crystal & case & functional & remark & oxygen-17 quadrupolar coupling C_Q [MHz] & quadrupolar asymmetry \\
\hline
non-crystalline InGaZnO4 formed by cooling at 270 kelvin per picosecond & O atom (bonded to 2 In and 2 Zn; 3.70 Å from the defect) at interstitial H (charge +1; as a hydroxyl; nearest metals Ga at 2.5 Å, In at 2.7 Å, Zn at 3.0 Å, In at 3.2 Å and Ga at 3.6 Å) & r²SCAN & such values missed their lab check; a learned potential made the glass & -1.68 & 0.61 \\